Computed values

formula  space group  case  method  remark  result
ramsdellite titanium dioxide  -  +2.4% (100) biaxial strain  PBEsol+U  -  energy relative to the unstrained cell 8.254 meV/atom; mean in-plane stress, positive in tension 4.816 GPa
rhombohedral MoVF6  R-3, #148  -  r²SCAN  -  largest spin moment on one atom 1.925 μB
KAgSiF6  P312  -  MVS  -  calculated smallest direct gap 4.114 eV
cubic PbTiBa2O6  Fm-3m, #225  -  mBEEF  -  mean electron effective mass 0.35 m_e
orthorhombic NaK2Br3  Immm, #71  -  TASK  -  mean electron effective mass 0.44 m_e
orthorhombic Mn2CaNAs  Cmcm, #63  -  PET-OMat-S (machine-learned potential)  not the ground state  shear modulus (Hill average) 63.71 GPa; Young's modulus (Hill average) 161.9 GPa; highest zone-centre vibration of the computed cell 723.0 cm⁻¹; Poisson's ratio (Hill average) 0.271; longitudinal speed of sound in a polycrystal 5.987 km/s; transverse speed of sound in a polycrystal 3.358 km/s
hexagonal Co3HoB2  P6/mmm, #191  +3% uniaxial strain parallel to [11-20]  HSE  doubtful  density of states within about 0.2 eV of the Fermi level 0.164 states/eV per atom; spin polarisation near the Fermi level 9.12 %
RaAl2H6  R3m  -  r²SCAN+SOC  doubtful  hole mass (harmonic mean over directions) 1.310 m_e
triclinic ZnK3F6  P-1, #2  -3% (001) biaxial strain  GGA-PBEsol  -  lowest optical phonon at the zone centre (negative if imaginary) 49.12 cm⁻¹
orthorhombic Zn3SnSe2Te2  Amm2, #38  -  r²SCAN  -  mean electron effective mass 0.32 m_e
orthorhombic Ni2Nb  Immm, #71  -  GGA-PBEsol  -  volume 12.6 Å³/atom
tetragonal RuPdCaGe2  I-4m2, #119  -  GGA-PBEsol  -  volume 17.8 Å³/atom
monoclinic Al5Cu  P2/m, #10  -  EAM (force field)  without LO-TO splitting  highest zone-center phonon frequency 307 cm-1
monoclinic Sn2CdZnP2As2  C2, #5  +3% uniaxial strain parallel to [001]  HSE  -  volume 25.7 Å³/atom
orthorhombic AlCuTi  Imma, #74  -  GGA-PBEsol  -  density of states within about 0.2 eV of the Fermi level 0.828 states/eV per atom; spin polarisation near the Fermi level -16.96 %; shear modulus (Hill average) 84.12 GPa; Young's modulus (Hill average) 208.9 GPa; largest spin moment on one atom 0.706 μB; Drude plasma energy (mean over directions) 3.543 eV
tetragonal WTi2  I4/mmm, #139  -  r²SCAN+SOC  -  volume 16.5 Å³/atom